DFT results

Crystal	Symmetry	Case	Functional	Remark	Result
additional B atom in a-Ta4N5	-	mean across supercells, quantum tunneling not included	PBEsol + harmonic transition-state theory on rescaled r2SCAN geometries and vibrations	not checked against measurements; a most stable site has a host atom moved to another place, and a lower one may have been missed; the chain of hops may not join up in DFT; for H in metallic glasses such barriers are mostly above the measured ones; a learned potential made the glass; may be off by several orders of magnitude	base-10 logarithm of the diffusivity in m²/s at 25 °C -54.6; base-10 logarithm of the diffusivity in m²/s at 100 °C -45.0; base-10 logarithm of the diffusivity in m²/s at 400 °C -27.8
Co	Fm-3m	P migration by the interstitial mechanism, ferromagnetic	RPBE + harmonic transition-state theory	not checked against measurements; most of the impurity would be trapped at vacancies, so a measured diffusivity would be lower	log10 diffusivity (m²/s, T = 100 °C) -19.5; log10 diffusivity (m²/s, T = 400 °C) -13.6; log10 diffusivity (m²/s, T = 800 °C) -10.9; apparent activation energy of the diffusion coefficient at 400 °C 0.97 eV; log₁₀ of the diffusivity prefactor in m²/s at 400 °C -6.4
titanium disilicide	No. 70	S hopping between interstitial positions, sulfur resides on the site of the silicon atom it pushes out, cell with a shortest and c longest, [100] direction, the slowest	RPBE + harmonic transition-state theory on rescaled r2SCAN geometries and vibrations	not checked against measurements; the lowest interstitial has a host atom off its site, which may take a high barrier to reach; most of the impurity would be trapped at vacancies, so a measured diffusivity would be lower	log10 diffusivity (m²/s, T = 800 °C) -12.4; log₁₀ of the diffusivity prefactor in m²/s at 400 °C -7.4
Ta4N5	I4/m	C migration by the interstitial mechanism, on the way C takes a site of N and pushes that atom out, in the slowest direction, within the (001) plane	r2SCAN+rVV10 + harmonic transition-state theory on rescaled r2SCAN geometries and vibrations	not checked against measurements; most of the impurity would be trapped at vacancies, so a measured diffusivity would be lower	log10 diffusivity (m²/s, T = 100 °C) -61.7; log10 diffusivity (m²/s, T = 400 °C) -36.4; log10 diffusivity (m²/s, T = 800 °C) -24.7; apparent activation energy of the diffusion coefficient at 400 °C 4.20 eV; log₁₀ of the diffusivity prefactor in m²/s at 400 °C -5.0